Computed values

r²SCAN predicts that MnTiN2 in Pna21 has a density of 4.45 g/cm³ and a cohesive energy of 5.59 eV/atom.

r²SCAN gives Pd6Sn5Sb in Pmn21 a net magnetic moment of 0.00 μB per atom.

r²SCAN predicts that B1 Ni8 Pt8 in Amm2 has a formation energy of -0.14 eV per atom.

r²SCANh predicts that Li2BaGe2N4 in P4/m has a volume of 12.2 Å³ per atom.